Computed values

crystal & symmetry & case & theory & shortest Ge–Si separation, defect charge +2 [Å] & distance of the Ge atom from the lattice site, charge +2 [Å] & shortest Ge–Si separation, defect charge 0 [Å] & distance of the Ge atom from the lattice site, charge 0 [Å] \\
\hline
4H-CSi & P63mc & Ge incorporated on the C sublattice (Ge(C)), on the 2b site with 4 Si neighbours at a mean 1.88 Å & hybrid DFT (HSE06) & 2.19 & 0.06 & 2.16 & 0.00 \\